r2SCAN+rVV10 gives Ga2In12MnMgLiAs16 (space group #42) a bulk modulus of 60 GPa. r²SCAN gives BiBaCl5 (space group #15) an electronic permittivity by r2SCAN of 3.24. RPBE gives the (103) facet of Co4Mn2Y3 (space group #141) (remark: on (103), next to Co, Mn and Y) a barrier to splitting adsorbed N2 in RPBE of 0.18 eV. r2SCAN+rVV10 predicts that ScTe2 (space group #71) has a formation energy of -1.15 eV/atom.